Calculated properties

| crystal | symmetry | case | method | remark | result |
|---|---|---|---|---|---|
| the reaction TaCp(CO)* → Ta(Cp)* + CO* on Si-terminated TaSi2(10-12) | - | - | RPBE//rev-vdW-DF2 | the surface itself rearranges | activation energy (Ea) relative to the adsorbed reactant state 0.03 eV |
| individual Na atom on a free-standing 1H-MoSe2 membrane with a defect cut from its upper face by removing one Mo and three Se atoms bonded to it | - | - | HSE06+rVV10 on r2SCAN+rVV10 geometries | the same calculation in r2SCAN+rVV10 missed its lab check | binding energy at the most stable site, relative to the free atom (positive = bound) 2.42 eV; penetration transition-state energy vs. free atom -1.40 eV; energy at the most stable site relative to an adatom on the pristine sheet -1.26 eV; transition-state energy for passing through the sheet, relative to an adatom on the pristine sheet -0.24 eV |
| HfZrO4 (HZO) | Pc, No. 7 | interstitial germanium diffusion, an ordered alloy, path: the lowest for long-range travel along one line, charge 0 | DFT (PBEsol) | not checked against measurements | migration barrier 1.38 eV |
| CH2C(O)O adsorbate on Ru(10-11) | - | - | rev-vdW-DF2 | this method missed its lab check | formation energy taking CH4(g), H2O(g) and H2(g) as reference states 1.33 eV |
| amorphous Ta2O5 with 4.7 OH per nm² | - | reaction Ru(tmm)(CO)3 → Ru(tmm)(CO)2* + CO (Ru(tmm)(CO)3 = tricarbonyl(trimethylenemethane)ruthenium), 1.27 nm² cell | optB88-vdW//r2SCAN+rVV10 | not checked against measurements; one patch of a glass that a learned potential made; the slab has a lower form | reaction energy with the products still adsorbed, referenced to the separated reactants 0.03 eV; reaction energy to the fully separated products, referenced to the separated reactants 0.33 eV; byproduct desorption energy, E_des 0.31 eV |
| amorphous mixed oxide of indium, gallium and zinc in the atomic proportions 1:1:2 | - | Zn atom (bonded to 4 O; to 5 O without the defect; 2.23 Å from the defect) at interstitial H (charge +1; as a hydroxyl; nearest metals Zn at 2.2 Å, Zn at 2.4 Å, Zn at 2.5 Å, Ga at 2.5 Å and In at 2.7 Å) | DFT (r2SCAN) | such values missed their lab check; a learned potential made the glass; the sign means little, as η is near 1 | zinc-67 quadrupolar coupling C_Q -23.0 MHz; asymmetry ηQ of the quadrupole coupling tensor 0.96 |
| c-boron arsenide | - | Cr_B center, defect density 1e20 cm-3, +1 charge state, 2 unpaired spins, electron-phonon scattering not included | r2SCAN + T-matrix and Boltzmann transport | this method missed its lab check on dopants that give free carriers; leaves out scattering by the defect's spin or reorientation | defect contribution to the mean phonon scattering rate at 1.5 THz 0.91 ns⁻¹; defect contribution to the mean phonon scattering rate at 2 THz 4.1 ns⁻¹; defect contribution to the mean phonon scattering rate at 3 THz 260 ns⁻¹; defect contribution to the mean phonon scattering rate at 4 THz 100 ns⁻¹; defect contribution to the mean phonon scattering rate at 6 THz 75 ns⁻¹; defect contribution to the mean phonon scattering rate at 8 THz 53 ns⁻¹ |
| silicon-I | - | B_Si–Ge_Si complex, charge -1, C3v symmetry, atom: the defect's B, with 3 Si and 1 Ge as neighbours | DFT (r2SCAN) | - | on-site force constant along the stiffest axis (all other atoms fixed) 13.4 eV/Å²; middle eigenvalue of the on-site force-constant matrix with all other atoms held fixed 13.4 eV/Å²; self-force constant along the softest principal axis with the rest of the lattice frozen 11.5 eV/Å² |